First-principles data

Calculations on CuZnO2 (P3m1) with DFT (PBEsol) yield a ρ$_{calc}$ of 5.837 g cm⁻³, an average nearest-neighbour interatomic distance of 1.941 Å, an a-axis length of 3.179 Å, a unit cell dimension c of 15.69 Å and a mean distance d$_{avg}$ of the 4 nearest atoms from the Cu site of 1.947 Å.
With DFT (PBEsol), we obtain for WCu (#221) a ρ$_{calc}$ of 15.17 g cm⁻³, an average nearest-neighbour interatomic distance of 2.601 Å, an a-axis length of 3.003 Å and a mean distance d$_{avg}$ of the 8 nearest atoms from the Cu site of 2.601 Å.